First-principles data

Calculations on HAlO2 (Pmn21) with GW (G₀W₀@PBE) yield a calculated E_g^dir of 8.845 eV.